Computed values

Calculations on a two-dimensional (2D) nanosheet of ordered Zr<sub>0.5</sub>Ti<sub>0.5</sub>Br (P3m1) (1-layer) with PBE+D3(BJ) yield a formation energy of -0.9 eV atom⁻¹. With DFT (PBEsol), we obtain for Ba<sub>2</sub>SrHf<sub>3</sub>O<sub>9</sub> (Cmmm) a formation energy of -3.5 eV atom⁻¹. With DFT (PBEsol), we obtain for Pt2GeSi (P21/m) (remark: doubtful: it includes the strain energy of another functional's geometry) a formation energy of -0.6 eV atom⁻¹. With DFT (r2SCAN), we obtain for a two-dimensional (2D) nanosheet of 1T-TiSe<sub>2</sub> (1-layer) (remark: doubtful: it includes the strain energy of another functional's geometry) a formation energy of -1.3 eV atom⁻¹.